| compound | symmetry | case | method | result |
|---|---|---|---|---|
| Ge | Fd3̄m, #227 | ordered alloy formed by replacing 1 out of every 16 Ge atoms with Se, Ge₁₅Se (F4̄3m), uncharged cell, stretched in the [111] direction with all other strains free to relax | r2SCAN | transverse strain (perpendicular to the load and to [1-10], at 15% tensile strain) -2.3 %; transverse strain (perpendicular to the load and to [1-10], at 16.2% tensile strain) -2.4 %; transverse strain (perpendicular to the load and to [1-10], at 17.5% tensile strain) -2.5 %; transverse strain (perpendicular to the load and to [1-10], at 20% tensile strain) -2.6 %; transverse strain (perpendicular to the load and to [1-10], at 22.5% tensile strain) -2.7 % |
| Ru | P63/mmc | ordered alloy with Re on 1 of 16 Ru sites, neutral Ru15Re cell of symmetry P-6m2, in tension along [0001], other stresses relaxed | r2SCAN | transverse strain (along [2-1-10], at 10.5% tensile strain) -1.8 %; transverse strain (along [2-1-10], at 11.1% tensile strain) -1.8 %; transverse strain (along [2-1-10], at 11.4% tensile strain) -1.9 %; transverse strain (along [2-1-10], at 11.8% tensile strain) -2.0 %; transverse strain (along [2-1-10], at 12.5% tensile strain) -2.1 %; transverse strain (along [2-1-10], at 15% tensile strain) -2.6 % |